| compound | symmetry | case | theory | remark | result |
|---|---|---|---|---|---|
| Zr3Pt4Sb4 | I-42m | - | PET-OMAD-S (machine-learned potential) | - | shear modulus (Hill average) 44.35 GPa; Young's modulus (Hill average) 117.6 GPa; elastic constant C11 159.8 GPa; elastic constant C12 90.12 GPa; elastic constant C13 89.39 GPa; elastic constant C33 153.7 GPa |
| rhombohedral CdInSbSe | R3m | - | GGA-PBEsol | without LO-TO splitting | top optical phonon 185 cm-1 |
| tetragonal TlInSeI6 | I-4 | - | TM | - | energy of formation -0.43 eV/atom |
| tetragonal ScTa3Ag4 | I4mm | - | r2SCAN+SOC | - | density of states within about 0.2 eV of the Fermi level 0.581 states/eV per atom |
| orthorhombic TiAl | Cmcm | - | HSE | - | volume 16.2 Å³/atom |
| tetragonal Cs2LiAuF6 | I4/mmm | shear strain of +2.25% between the [110] and [001] directions | GGA-PBEsol | - | static permittivity 12.1 |
| Mg3ZnGe2O8 | R-3m | - | HSE | - | mean electron mass 0.32 m_e |
| tetragonal RbScF2BrCl | I4/mmm | - | PET-MAD-S 1.6 (machine-learned potential) | - | bulk modulus 42 GPa |